Computed values

crystal & space group & case & theory & density of electronic states g(E) within roughly 0.2 eV on either side of the Fermi level [states/eV per atom] \\
\hline
ε-tantalum nitride & P$\bar{6}$2m & (10$\bar{1}$0) surface, 12.0 Å film & AM05 & 0.339 \\